First-principles data

Crystal & Case & Method & Remark & Result \\
\hline
N_O with added H near the a-Al$_2$O$_3$/a-InGa$_3$Zn$_2$O$_8$ interface & at a depth of 0.2 Å in amorphous InGa$_3$Zn$_2$O$_8$ from interface 1 & DFT-r2SCAN & one site in one model; a metastable level in HSE06; the glass itself may hold the carrier; the passivant doesn't stay bonded at the defect; its depth differs with its charge; the same calculation in HSE06 missed its lab check & (+1/0) charge transition level above the VBM of amorphous InGa$_3$Zn$_2$O$_8$ 0.18 eV \\
reaction Ni(tmeda)* → Ni(CH3N(CH2)CH2CH2N(CH3)CH3)* + H* on Al-terminated Ni2Al3(10-11) & tmeda: tetramethylethylenediamine & harmonic transition-state theory on RPBE//rev-vdW-DF2 & - & log10(k$_f$/s⁻¹) at 200 °C -1.2; log10(k$_f$/s⁻¹) at 300 °C 1.2; log10(k$_f$/s⁻¹) at 400 °C 2.9; log10 of the backward rate constant in site⁻¹ s⁻¹ at 300 °C and unit coverages -1.2 \\